Computed values

L12 Cu₃Al (No. 221), Mn in dilute solid solution
functional: DFT-r2SCAN
remark: it replaces Cu
enthalpy of solution at saturation: 0.33 eV
ΔV on adding the solute: 3.1 Å³ per solute atom
impurity magnetic moment: 3.5 μ_B

cubic Laves phase LaAl₂, Si in dilute solid solution
functional: DFT-r2SCAN
remark: it replaces Al
enthalpy of solution at saturation: 0.71 eV
ΔV on adding the solute: -4.3 Å³ per solute atom

SrIn₄ (No. 139), Cu in dilute solid solution
functional: DFT-r2SCAN
remark: it replaces In
enthalpy of solution at saturation: 0.02 eV
ΔV on adding the solute: -21.1 Å³ per solute atom

AlB2 (P6/mmm), dilute Cu solute
functional: DFT-r2SCAN
remark: it replaces Al
enthalpy of solution at saturation: 1.08 eV
ΔV on adding the solute: -0.4 Å³ per solute atom

BaIr2Si2 (P21/c), dilute Hf solute
functional: DFT-r2SCAN
remark: it replaces Si
enthalpy of solution at saturation: 1.58 eV
ΔV on adding the solute: 15.9 Å³ per solute atom

ordered InSb₀.₂₅As₀.₇₅ (No. 215), Al in dilute solid solution
functional: r2SCAN+rVV10
remark: it replaces In
enthalpy of solution at saturation: 0.20 eV
ΔV on adding the solute: -12.4 Å³ per solute atom

NiAs-type ScTe (P63/mmc), dilute Sn solute
functional: r2SCAN+rVV10
remark: it replaces Te
enthalpy of solution at saturation: 0.11 eV
ΔV on adding the solute: 2.3 Å³ per solute atom

La₉Ru₄In₅ (No. 139), Si in dilute solid solution
functional: DFT-r2SCAN
remark: it replaces In
enthalpy of solution at saturation: 0.85 eV
ΔV on adding the solute: -8.4 Å³ per solute atom

Mo₂C (No. 162), dilute point defect N_{C}
functional: DFT-r2SCAN
enthalpy of solution at saturation: 0.48 eV
ΔV on adding the solute: -0.8 Å³ per solute atom

LaMnSi₂ (No. 63), Y in dilute solid solution
functional: DFT-r2SCAN
remark: it replaces La
enthalpy of solution at saturation: 0.27 eV
ΔV on adding the solute: -7.8 Å³ per solute atom

BaAu2 (P6/mmm), dilute Al solute
functional: DFT-r2SCAN
remark: it replaces Au
enthalpy of solution at saturation: 0.36 eV
ΔV on adding the solute: -2.0 Å³ per solute atom

C54-TiSi₂, As in dilute solid solution
functional: DFT-r2SCAN
remark: it replaces Si
enthalpy of solution at saturation: 0.45 eV
ΔV on adding the solute: 2.2 Å³ per solute atom

DyTiGe (No. 129), Ni in dilute solid solution
functional: DFT-r2SCAN
remark: it replaces Ge
enthalpy of solution at saturation: 0.71 eV
ΔV on adding the solute: -3.3 Å³ per solute atom

WFe₂P₁₂ (No. 60), Mn in dilute solid solution
functional: DFT-r2SCAN
remark: it replaces Fe
enthalpy of solution at saturation: 0.48 eV
ΔV on adding the solute: 3.5 Å³ per solute atom
impurity magnetic moment: 1.1 μ_B

NbPd₂ (No. 71), Ca in dilute solid solution
functional: DFT-r2SCAN
remark: it replaces Nb
enthalpy of solution at saturation: 1.64 eV
ΔV on adding the solute: 6.7 Å³ per solute atom

GaTi₃N₂ (No. 194), Cu in dilute solid solution
functional: DFT-r2SCAN
remark: it replaces Ga
enthalpy of solution at saturation: 0.52 eV
ΔV on adding the solute: -0.4 Å³ per solute atom